Simulation summary

At the r2SCAN meta-GGA level, YNi2Pt3 (P6/mmm) shows a K0 of 196 GPa.
According to r2SCAN meta-GGA, the Sn-Bi compound Sn5Bi (P6/mmm) has a K0 of 52 GPa.
According to r2SCAN meta-GGA, La5Y3S8 (R-3m) has a K0 of 89 GPa.
At the r2SCAN meta-GGA level, cesium beryllium hydride (CsBe2H5) (P4_132) shows a K0 of 24 GPa.
At the r2SCAN meta-GGA level, the Hf-Cu-Zn compound Hf2CuZn (Fm-3m) shows a K0 of 130 GPa.
According to r2SCAN meta-GGA, LaYPdPt (Amm2) has a K0 of 88 GPa.
According to r2SCAN meta-GGA, calcium rhodium arsenide (Ca2Rh3As) (R-3m) has a K0 of 127 GPa.
According to r2SCAN meta-GGA, the Mg-Au-Sn compound Mg6AuSn (P4/mmm) has a K0 of 55 GPa.